Simulation summary

## gas-phase reaction Nb(O)Et3 → Nb(O)HEt2 + C2H4
r2SCAN-D4//PBE0-D3(BJ) results
remark: not checked against measurements
reaction enthalpy at 298 K: 120.5 kJ/mol

## gas-phase abstraction Ru(dmbd)(CO)3 + OH → Ru(CH3C(CH2)C(CH2)CH2)(CO)3 + H2O, dmbd: 2,3-dimethylbutadiene
r2SCAN-D4//ωB97X-D3(BJ) results
remark: the same calculation in ωB97M-V missed its lab check on transition metals' reaction enthalpies
enthalpy of reaction at 298 K: -110.8 kJ/mol

## gas-phase reaction RuI3 → RuI2 + I
optB88-vdW//PBE0-D3(BJ) results
remark: not checked against measurements; spin-orbit coupling is treated only roughly
reaction enthalpy at 298 K: 214.7 kJ/mol

## gas-phase oxidative addition Ir(EtCp) + NH3 → IrH(EtCp)(NH2)
PBE0-D3(BJ)//ωB97X-D3(BJ) results
remark: the same calculation in ωB97M-V missed its lab check on transition metals' reaction enthalpies; strong spin-orbit coupling is left out
enthalpy of reaction at 298 K: -298.0 kJ/mol

## the gas-phase addition RuO4 + HI → RuO3(OH)I
r2SCAN-D4//ωB97X-D3(BJ) results
remark: not checked against measurements; a species has a lower, rearranged form
enthalpy of reaction at 298 K: 55.8 kJ/mol

## TaBr5 + HI → TaBr4I + HBr (gas-phase protonolysis)
PW6B95-D3(BJ)//ωB97X-D3(BJ) results
remark: the same calculation in ωB97M-V missed its lab check on transition metals' reaction enthalpies
enthalpy of reaction at 298 K: 8.8 kJ/mol

## the gas-phase reaction VMe4 + NH3 → VMe3(NH2) + CH4
ωB97M-V//PBE0-D3(BJ) results
remark: not checked against measurements
reaction enthalpy at 298 K: -109.7 kJ/mol
ΔG (298 K, 1 bar): -109 kJ/mol
ΔG (500 K, 1 bar): -109 kJ/mol
ΔG (700 K, 1 bar): -109 kJ/mol

## the gas-phase reaction Pt(CH3)3Cp → Pt(CH3)Cp + C2H6
ωB97M(2)//PBE0-D3(BJ) results
remark: not checked against measurements; a ground state's spin is unsure
reaction enthalpy at 298 K: 108.3 kJ/mol